Computed values

GaInLa2O6 [#12] was studied in PBEsol (remark: doubtful: the cell and its end members may not have kept one structure), where its energy of mixing from LaInO3 and LaGaO3 in the Imma structure equals 12.59 meV/atom.